Formula	Case	Method	Wiberg bond order between the central Ge and the leaving Ge	IAO atomic charge at the Ge centre [e]	Charge of the departing Ge atom in the intrinsic atomic orbital basis [e]	Wiberg bond index (WBI) for the incipient Ge–O bond
transition state in the aqueous oxidation of the Ge-Ge bond of GeH(GeH3)(OH)-GeH3 (a cluster model of germanium) by H2O2 with NH3	3 further explicit waters, etchant at 1 mol/L, its parts already together, one-step oxidation; at this point: 2 Ge-O bonds form, Ge-Ge breaks, O-O breaks and H transfer	ωB97M-V/SMD//B3LYP-D4	0.64	0.76	0.12	0.55